low-density a-InGaZnO₄ model with ρ = 5.24 g·cm⁻³, O atom (bonded to 2 In and 2 Zn; 3.56 Å from the defect) at interstitial H (charge -1; as a hydroxyl; nearest metals Ga at 2.5 Å, In at 2.6 Å, In at 2.8 Å, In at 2.8 Å and In at 3.1 Å) by HSE06 on r2SCAN geometries (remark: such values missed their lab check; a learned potential made the glass; metals trap two of the electrons, and in HSE06 such forms are almost never as stable as charge +1) => quadrupole coupling C_Q of ¹⁷O 1.82 MHz
Ni3Si (Pm-3m), interstitial N by LAK + defect scattering theory (remark: not checked against measurements; may not be converged with the cell's size) => residual resistivity in the dilute limit 38.3 μΩ cm per at.%